DFT results

When CrGeSe3 [R-3] is calculated with r²SCAN+rVV10, the main component V_zz of the EFG tensor at Cr is -0.40 ×10²¹ V/m², the η of the EFG at Cr is 0.00, the Cr quadrupolar coupling constant C_Q (absolute value) is 1.47 MHz, the maximum chromium nuclear quadrupole resonance (NQR) frequency is 0.733 MHz, the main component V_zz of the EFG tensor at Ge is -7.70 ×10²¹ V/m² and the η of the EFG at Ge is 0.00. We ran r²SCAN + spin-orbit coupling on Rb6SeBr2Cl2 [C2/m] and found that its SO split-off energy is 0.26 eV, its spin-orbit-induced spin splitting in the valence band is 0.00 meV, its k-linear spin-splitting coefficient of the valence band is 0.00 eV Å, its spin-orbit-induced spin splitting in the conduction band is 0.00 meV and its spin-splitting parameter α of the conduction band is 0.00 eV Å. Experiment gives Ba3(PO4)2 (R-3m) a density of 5.25 g/cm³. We ran r²SCAN on palmierite-type Ba3(PO4)2 and found that its E_hull is 0.0 meV per atom, its cohesion energy is 5.89 eV atom⁻¹ and its mass density is 5.22 g/cc. We ran r²SCAN+rVV10 shifted to the HSE06 gap on C15H22O3 [P1] and found that its refractive index at 589 nm in a direction 53° from the a axis is 1.55, its refractive index at 589 nm for light polarized at 36° to b is 1.76 and its refractive index at 589 nm at 33° to the c axis is 1.77. When MgZn2MoN4 [I-42m] is calculated with r²SCAN + spin-orbit coupling, the spin-orbit-induced spin splitting in the valence band is 0.00 meV and the spin-orbit-induced spin splitting in the conduction band is 0.00 meV. We ran r²SCAN+rVV10 on Rb2KLuI6 [Fm-3m] and found that its Rb 4p electron count per atom (filled states) is 6.0, its rubidium 4p band centre (filled states only, valence band top at zero) is -10.59 eV, its K 3p electron count per atom (filled states) is 6.0, its potassium 3p band centre (filled states only, valence band top at zero) is -12.69 eV, its Lu 5d electron count per atom (filled states) is 1.9 and its Lu 4f electron count per atom (filled states) is 14. When MnPt2Zn8 [Immm] is calculated with r²SCAN, the minimum manganese–zinc bond distance d_min is 2.59 angstrom, the minimum platinum–zinc bond distance d_min is 2.59 angstrom and the shortest Zn–Zn bond length is 2.61 angstrom. When Tl3LaTb2Se6 [C2/m] is calculated with r²SCAN+rVV10 shifted to the HSE06 gap, the refractive index along the a axis at 589 nm is 2.95, the index of refraction for b-polarized light (589 nm) is 2.95 and the RI (λ = 589 nm, ⊥ ab plane) is 3.04. When Sr2Zn4AlSn3 [P-4m2] is calculated with r²SCAN, the reflectance at 450 nm is 58 %, the reflectance at 550 nm is 57 %, the reflectance at 633 nm is 52 % and the reflectance at 650 nm is 52 %. When Ca2Pd3AuSb4 [P-4m2] is calculated with r²SCAN, the average QTAIM atomic volume of Ca is 15.4 Å^3, the average QTAIM atomic volume of Pd is 23.0 Å^3, the average QTAIM atomic volume of Au is 24.9 Å^3 and the average QTAIM atomic volume of Sb is 26.5 Å^3. We ran r²SCAN on SrEr2S4 [Pnma] and found that its Pugh's ductility index (B/G) is 1.83, its longitudinal wave speed c_L is 4.64 km s⁻¹, its shear-wave speed c_s is 2.61 km s⁻¹, its average speed of sound is 2.90 km s⁻¹, its Debye temperature T_D is 299 K and its minimum lattice thermal conductivity κ_min is 0.66 W/mK. When Rb2LiIrCl6 [P-3m1] is calculated with r²SCAN+rVV10, the E_hull is 0.0 meV per atom, the cohesion energy is 3.59 eV atom⁻¹, the mass density is 3.95 g/cc and the E_form (SOC) is -1.715 eV atom⁻¹.